{"formula": "gallium zinc oxide (amorphous, 2 Ga per 1 Zn)", "case": "O atom (bonded to 1 Ga and 2 Zn; 3.69 Å from the defect) at an O vacancy (charge +2; the missing O was bonded to 3 Ga; nearest metals Ga at 2.7 Å, Ga at 2.7 Å, Ga at 3.3 Å, Zn at 3.3 Å and Ga at 3.3 Å)", "xc": "HSE06 on r2SCAN geometries", "remark": "such values missed their lab check; a learned potential made the glass", "¹⁷O NMR quadrupolar coupling parameter C_Q [MHz]": 5.16}
{"formula": "hydroxylated monoclinic ZrO2(-111), with 2.3 terminal OH, 2.3 bridging OH and 2.3 H2O per nm²", "case": "reaction O-H* + Sn(NMe2)4 → O-Sn(NMe2)3* + HNMe2 (first ligand exchange), 1.33 nm² cell", "xc": "r2SCAN+rVV10", "Bader charge on the reacting H atom in the transition state [e]": 0.57, "Bader charge on the reacting Sn atom in the transition state [e]": 2.24, "Bader charge on the reacting N atom in the transition state [e]": -1.18}
{"formula": "CH on Se's site in free-standing monolayer PdSe2 (pentagonal)", "xc": "r2SCAN+rVV10", "remark": "a lower bound, as the guest's own compounds aren't counted; not checked against measurements", "zero-charge formation energy under selenium-rich conditions, with carbon from graphite and hydrogen from H2 gas [eV]": 2.93, "zero-charge formation energy under palladium-rich conditions, with carbon from graphite and hydrogen from H2 gas [eV]": 2.67}
{"formula": "second transition state in the aqueous oxidation of the Si-Si bond of SiF-Si at a corner of a ten-atom cage cut from silicon and capped with H, as on a (111) face (a cluster model of silicon) by H2O2 with HCl", "case": "3 further explicit waters, etchant at 1 mol/L, its parts already together, multistep oxidation; at this point: Si-O forms, Si-Si breaks, O-O breaks and H transfer", "xc": "ωB97M-V/SMD//B3LYP-D4", "Wiberg bond index of the Si–Si bond to the leaving group": 0.68, "IAO charge on the central Si atom [e]": 0.80, "IAO partial charge of the leaving silicon atom [e]": 0.09}
{"formula": "(101) surface of α-cristobalite SiO2 with a single-silanol density of 4.9 nm⁻²", "case": "C atom (in a molecule with no bond to the surface; bonded to H, 2 C and Ru; C-C 1.44 to 1.52 Å, C-Ru 2.16 Å; one of 4 alike) of intact adsorbed (benzene)(1,3-cyclohexadiene)ruthenium, surface coverage 0.61 nm⁻²", "xc": "PBEsol ΔSCF on r2SCAN+rVV10 geometries", "remark": "not checked against measurements", "core-level C 1s binding-energy shift (relative to C bonded to H, 2 C and Ru in gaseous Ru(C6H6)(chd), a mean over 4 such atoms) [eV]": -0.05}
{"formula": "β-Ga2O3", "sg": "C2/m", "case": "Be on Ga's site next to Fe on Ga's site, charge +1, at a 4-fold site of Ga and a 6-fold site of Ga, C1 symmetry, atom: the defect's Be, with 3 O as neighbours", "xc": "DFT-r2SCAN", "highest single-atom vibrational wavenumber with all other atoms frozen [cm^-1]": 807, "second-highest vibrational wavenumber from the single-atom partial Hessian (all other atoms frozen) [cm^-1]": 742, "ν̃_E (softest axis, all other atoms fixed) [cm^-1]": 397}
{"formula": "bare Ru(0001)", "case": "Cl atom (in Cl3Si; bonded to Si, and to Ru of the surface; one of 2 alike) of the adsorbed product of the step SiCl4 → SiCl3* + Cl*, coverage 0.99 per nm²", "xc": "r2SCAN on r2SCAN+rVV10 geometries", "remark": "the product may have lower forms", "Cl Bader charge (ground state) [e]": -0.67, "Cl Bader charge (core-hole state, incl. hole charge) [e]": -0.09, "change in adsorbate Bader electron population from the ground state to the core-hole state (overestimates electron transfer)": 0.66}
{"formula": "titanium mononitride (TiN)", "sg": "No. 225", "case": "(2 2 1) facet, stepped surface vicinal to Ti-ended (111), unreconstructed, first excited edge termination in PBEsol at mid-range μ, 2-fold coordinated Ti as least-coordinated atom, 0.33 fewer N atoms per period than bulk and terraces", "xc": "r2SCAN+rVV10 on rescaled PBEsol geometries", "remark": "not checked against measurements; run without spin, though a magnetic state lies lower", "workfunction [eV]": 4.10, "measured": "TiN (Fm-3m): work function = 3.74 eV"}